First-principles data

Compound; System; Method; Remark; Result
gas-phase oxidative addition RhCp(CO) + SiH4 → RhH(SiH3)Cp(CO); -; ωB97X-D3(BJ); -; "Si–H distance in the product (broken bond) 2.36 angstrom; MBO of the broken Si–H bond in the product 0.11; Rh-Si distance in the product (new bond) 2.31 angstrom; Mayer bond order (MBO) of the newly formed Rh–Si bond in the product 0.89; Rh-H distance in the product (new bond) 1.56 angstrom; Mayer bond order (MBO) of the newly formed Rh–H bond in the product 0.80"
intermediate in the aqueous cleavage of the Si-H bond of Si(OSiH3)3-H (a cluster model of silicon's native oxide) by acid hydrolysis with H3O⁺; "3 further explicit waters, etchant at 1 mol/L, associative path; at this point: adduct"; B3LYP-D4/C-PCM; -; Si–H_LG distance (LG: leaving group) 1.471 angstrom
first intermediate in the aqueous cleavage of the Si-H bond of Si(OSiH3)3-H (a cluster model of silicon's native oxide) by HF2⁻; "3 further explicit waters, etchant at 1 mol/L, associative path; at this point: adduct"; B3LYP-D4/C-PCM; -; "Si–H_LG distance (LG: leaving group) 1.497 angstrom; interatomic distance between Si and F in the new bond 1.708 angstrom; angle of the new bond relative to the bond to the leaving group 92 °"
vapor-phase conversion of RhH(CO)3 into RhH2(SiH3)(CO)3 via SiH4 oxidative addition; -; ωB97X-D3(BJ); -; "Si–H distance in the product (broken bond) 2.44 angstrom; MBO of the broken Si–H bond in the product 0.10; Rh-Si distance in the product (new bond) 2.37 angstrom; Mayer bond order (MBO) of the newly formed Rh–Si bond in the product 0.82; Rh-H distance in the product (new bond) 1.58 angstrom; Mayer bond order (MBO) of the newly formed Rh–H bond in the product 0.79"
second transition state in the aqueous cleavage of the Si-H bond of Si-H on the dimer of a nine-atom cage cut from Si(100) and capped with H (a cluster model of silicon) by water; "3 further explicit waters, in pure water, associative path; at this point: Si-H breaks and 2 H transfers"; B3LYP-D4/C-PCM; -; "Si–H_LG distance (LG: leaving group) 1.743 angstrom; absolute value of the imaginary frequency 679 cm-1"
the second transition state in the aqueous cleavage of the Si-H bond of Si(OSiH3)3-H (a cluster model of silicon's native oxide) by two HF; "3 further explicit waters, etchant at 1 mol/L, its parts already together, associative path; at this point: Si-H breaks and 2 H transfers"; B3LYP-D4/C-PCM; -; "Si–H_LG distance (LG: leaving group) 1.706 angstrom; absolute value of the imaginary frequency 586 cm-1"
gaseous SiH2(PMe3); name: dihydrido(trimethylphosphine)silicon; ωB97X-D3(BJ); -; "distance between the central Si atom and a coordinating H atom 1.528 angstrom; Si–P distance 2.261 angstrom; H–Si–H angle 95 °; bond angle ∠(H–Si–P) 87 °"
vapor-phase conversion of Ni(CO)3 into NiH(SiH3)(CO)3 via SiH4 oxidative addition; -; ωB97X-D3(BJ); a species has a lower, rearranged form; "Si–H distance in the product (broken bond) 3.78 angstrom; MBO of the broken Si–H bond in the product 0.10; Ni-Si distance in the product (new bond) 2.29 angstrom; Mayer bond order (MBO) of the newly formed Ni–Si bond in the product 0.73; Ni-H distance in the product (new bond) 1.49 angstrom; Mayer bond order (MBO) of the newly formed Ni–H bond in the product 0.70"
gaseous SiH2Cl2; -; PBE0-D3(BJ); -; "R(Si-H), central atom-ligand 1.474 angstrom; R(Si-Cl), central atom-ligand 2.041 angstrom; IAO charge on the central Si 0.88 e; Bader partial charge on the Si centre 2.83 e"
the intermediate in the aqueous cleavage of the Si-H bond of Si(OH)3-H by water; "3 further explicit waters, in pure water, associative path; at this point: adduct"; B3LYP-D4/C-PCM; -; Si–H_LG distance (LG: leaving group) 1.536 angstrom
gaseous SiH2F2; -; PBE0-D3(BJ); -; "R(Si-H), central atom-ligand 1.473 angstrom; R(Si-F), central atom-ligand 1.586 angstrom; IAO charge on the central Si 1.46 e; Bader partial charge on the Si centre 3.05 e"
first transition state in the aqueous cleavage of the Si-H bond of Si(OH)3-H by HF2⁻; "3 further explicit waters, etchant at 1 mol/L, associative path; at this point: Si-F forms and H transfer"; B3LYP-D4/C-PCM; -; "Si–H_LG distance (LG: leaving group) 1.469 angstrom; absolute value of the imaginary frequency 126 cm-1; length of the forming Si–F bond 2.189 angstrom; angle of the bond being formed to the leaving-group bond 78 °"
gaseous SiH(SiH3)2; name: hydridobis(silyl)silicon; ωB97X-D3(BJ); -; "distance between the central Si atom and a coordinating H atom 1.488 angstrom; Si-Si distance (center to ligand) 2.313 Å; H-Si-Si angle (at the central atom) 113 degrees; Si-Si-Si angle (at the central atom) 117 degrees"
gas-phase oxidative addition WCp2 + SiH4 → WH(SiH3)Cp2; -; ωB97X-D3(BJ); -; "Si–H distance in the product (broken bond) 2.50 angstrom; MBO of the broken Si–H bond in the product 0.03; W-Si distance in the product (new bond) 2.52 angstrom; Mayer bond order (MBO) of the newly formed W–Si bond in the product 0.95; W-H distance in the product (new bond) 1.71 angstrom; Mayer bond order (MBO) of the newly formed W–H bond in the product 0.84"
reactant complex of the gas-phase ligand exchange SiH3N(CH3)2 + Al(CH3)3 → SiH2(CH3)(N(CH3)2) + AlH(CH3)2; in the singlet electronic state; ωB97X-D3(BJ); -; "Si-H bond length (bond that breaks during the reaction) 1.48 angstrom; MBO of the Si–H bond that breaks in the reaction 0.96; Al-C bond length (bond that breaks during the reaction) 1.98 angstrom; MBO of the Al–C bond that breaks in the reaction 1.03; Si-C bond distance (bond that forms during the reaction) 3.30 angstrom; Si-C Mayer bond order (bond formed by the reaction) 0.04"
first transition state in the aqueous cleavage of the Si-H bond of Si(OH)2F-H by HF2⁻; "3 further explicit waters, etchant at 1 mol/L, associative path; at this point: Si-F forms"; B3LYP-D4/C-PCM; -; "Si–H_LG distance (LG: leaving group) 1.466 angstrom; absolute value of the imaginary frequency 106 cm-1; length of the forming Si–F bond 2.231 angstrom; angle of the bond being formed to the leaving-group bond 79 °"
second transition state in the aqueous oxidation of the Si-H bond of SiH2(GeH3)-H (a cluster model of SiGe) by peracetic acid; "3 further explicit waters, etchant at 1 mol/L, multistep oxidation; at this point: H-O forms, Si-H breaks, O-O breaks and H transfer"; B3LYP-D4/C-PCM; -; "Si–H_LG distance (LG: leaving group) 1.557 angstrom; absolute value of the imaginary frequency 582 cm-1"
gaseous SiH2(NEt2)2⁺; doublet, cation of: bis(diethylamino)silane (BDEAS); ωB97X-D3(BJ); -; "distance between the central Si atom and a coordinating H atom 1.474 angstrom; shortest central atom–ligand distance d(Si–N) 1.674 angstrom; center-to-ligand d_max(Si–N) 1.856 angstrom; H–Si–H angle 116 °; minimum H-Si-N angle 101 °; widest H–Si–N angle 114 °"
intermediate in the aqueous cleavage of the Si-H bond of Si(OSiH3)3-H (a cluster model of silicon's native oxide) by HF2⁻ with NH4⁺; "3 further explicit waters, etchant at 1 mol/L, its parts already together, associative path; at this point: adduct"; B3LYP-D4/C-PCM; -; "Si–H_LG distance (LG: leaving group) 1.472 angstrom; interatomic distance between Si and F in the new bond 1.856 angstrom; angle of the new bond relative to the bond to the leaving group 84 °"
gaseous SiHClI2⁺; doublet, rearranged, cation of: chlorodiiodosilane; ωB97X-D3(BJ); -; "Si–H distance 1.463 angstrom; Si–Cl distance 1.982 angstrom; shortest Si–I interatomic distance 2.435 angstrom"
TS of the protolysis SiHCl3(g) + (CH3)3CNH2(g) → SiCl3NHC(CH3)3(g) + H2(g); on the singlet surface; ωB97X-D3(BJ); -; "Si···H separation in the bond undergoing cleavage 1.79 angstrom; Mayer bond index of the breaking Si···H bond 0.50; H···N separation in the bond undergoing cleavage 1.30 angstrom; Mayer bond index of the breaking H···N bond 0.36; length of the forming Si–N bond 1.83 angstrom; Mayer bond order of the forming Si-N bond 0.87"
transition state of the gas-phase reaction MoO2Br2 + SiH(NH2)3 → MoH(O)(OSi(NH2)3)Br2; "singlet path; second reactant: a molecular model of a hydride on nitride; surface modeled: silicon nitride"; ωB97X-V; another of the model's groups binds in the highest saddle, which may lie too low; "Si···H separation in the bond undergoing cleavage 1.69 angstrom; Mayer bond index of the breaking Si···H bond 0.42; length of the forming Mo–H bond 1.82 angstrom; Mayer bond order of the forming Mo-H bond 0.51; length of the forming Si–O bond 2.09 angstrom; Mayer bond order of the forming Si-O bond 0.44"
second transition state in the aqueous cleavage of the Si-H bond of SiH2(GeH3)-H (a cluster model of SiGe) by F⁻; "3 further explicit waters, etchant at 1 mol/L, associative path; at this point: Si-H breaks and H transfer"; B3LYP-D4/C-PCM; -; "Si–H_LG distance (LG: leaving group) 2.033 angstrom; absolute value of the imaginary frequency 542 cm-1"
second intermediate in the aqueous oxidation of the Si-H bond of Si(SiH3)2(OH)-H (a cluster model of silicon) by peracetic acid; "3 further explicit waters, etchant at 1 mol/L, multistep oxidation; at this point: adduct"; B3LYP-D4/C-PCM; -; Si–H_LG distance (LG: leaving group) 1.478 angstrom